First-principles data

crystal  space group  case  method  result
Ca2CoPtN  P4/mmm  -  TM  computed band-gap energy 0.00 eV
ordered Rb0.5K0.5PbBi  P3m1  -  PET-MAD-S 1.6 (machine-learned potential)  bulk modulus B 18 GPa
Nb2Ti3Mo4  P-3m1  -  DFT (r2SCAN)  near-Fermi-level density of states (DOS, window half-width ≈ 0.2 eV) 1.022 states/eV per atom; Voigt–Reuss–Hill shear modulus 52.71 GPa; E_VRH 144.3 GPa; elastic stiffness constant C11 253.6 GPa; elastic stiffness constant C12 150.1 GPa; elastic stiffness constant C13 139.8 GPa
Y3IrCuNiAl3  P-62c  -  DFT (r2SCAN)  E_f -0.69 eV per atom
Mn2FeSn  P4/mmm  -  MACE-MPA-0 (machine-learned potential)  bulk modulus B 105 GPa
Ta8Co3NiAl12  R-3m  pressurized to 7.5 GPa  DFT (r2SCAN)  volume per atom 14.0 Å³ per atom
Y2Zr2BiSb  Cmmm  -  DFT-PBEsol  E_f -0.77 eV per atom
ordered CuGa0.5Al0.5O2  P-3m1  -  SevenNet-l3i5 (machine-learned potential)  Voigt–Reuss–Hill shear modulus 64.07 GPa; E_VRH 170.1 GPa; elastic stiffness constant C11 239.1 GPa; elastic stiffness constant C12 80.39 GPa; elastic stiffness constant C13 106.0 GPa; elastic stiffness constant C33 508.6 GPa